{"formula": "In6Pd2Rh", "sg": "P-3m1", "xc": "WC", "D(E) averaged from about 0.2 eV below to about 0.2 eV above EF [states/eV per atom]": 0.437}
{"formula": "La7YCo3", "sg": "P3", "case": "neutral O interstitial, 33-atom cell, from the pure elements", "xc": "HSE06 hybrid DFT", "remark": "doubtful: it includes the strain energy of another functional's geometry", "ΔEf [eV]": -5.40}
{"formula": "BiPd2Ca2", "sg": "C2/c", "xc": "MACE-MPA-0 (machine-learned potential)", "remark": "without LO-TO splitting", "ω_max(Γ) [cm^-1]": 161}
{"formula": "ULi2Te3", "sg": "C2/m", "xc": "r2SCAN meta-GGA", "theoretical band gap [eV]": 0.00}
{"formula": "α-lithium azide(010)", "case": "11.5 Å slab", "xc": "optB86b-vdW", "theoretical band gap [eV]": 3.90}
{"formula": "SrCaAuAsO6", "sg": "Cm", "xc": "DFT-LDA", "remark": "doubtful: it includes the strain energy of another functional's geometry", "E_f [eV/atom]": -2.11}
{"formula": "RhCoF6(11-20)", "sg": "R-3", "case": "12.4 Å slab", "xc": "CHGNet 0.3.0 (machine-learned potential)", "surface energy σ [J/m^2]": 0.51}
{"formula": "Pt3Se4Te2", "sg": "R3", "case": "S substituting for Te (site 2 of 2), 1 in 8", "xc": "MACE-MPA-0 (machine-learned potential)", "remark": "doubtful: it includes the strain energy of another functional's geometry", "energy of substitution [eV]": 0.17}
{"formula": "AgTlK2H4", "sg": "Imm2", "xc": "DFT (PBEsol)", "E_f [eV/atom]": -0.10}
{"formula": "BiAg5Te6", "sg": "C2/m", "case": "neutral silver-on-tellurium antisite (site 2 of 2), 36-atom supercell", "xc": "HISS", "D(E) averaged from about 0.4 eV below to about 0.4 eV above EF [states/eV per atom]": 0.405}
{"formula": "AlPdAg7", "sg": "Imm2", "xc": "DFT-LDA", "D(E) averaged from about 0.4 eV below to about 0.4 eV above EF [states/eV per atom]": 0.287}
{"formula": "Cu2ScMg", "case": "(10-10) slab, ≈11-Å-thick layer with the outermost Cu substituted by Ag, indices in the ordered crystal's lattice basis", "xc": "HISS+SOC", "D(E) averaged from about 0.2 eV below to about 0.2 eV above EF [states/eV per atom]": 0.484}